DFT results

We ran r²SCAN on Sn diffusion along the coincidence interface of Cu(111) with Ru(0001) (matched at 13:12 surface cells, rotated by 16.1°, Ru strained by -2.7% and -2.7%) (remark: this method missed its lab check; an idealized interface) and found that its relative stability of substitutional Sn (energy above the lowest-energy Sn state there) is 0.00 eV and its energy of the Sn_Cu–V_Cu pair relative to the most stable Sn state there is 0.49 eV.

We ran r²SCAN on Sn diffusion along the Σ7 (21-30)[0001] symmetric tilt grain boundary in hcp Ru (remark: this method missed its lab check) and found that its relative stability of substitutional Sn (energy above the lowest-energy Sn state there) is 0.00 eV, its energy of the Sn_Ru–V_Ru pair relative to the most stable Sn state there is 0.90 eV and its energy of the Sn interstitial/interstitialcy relative to the lowest-energy Sn configuration there is 1.99 eV.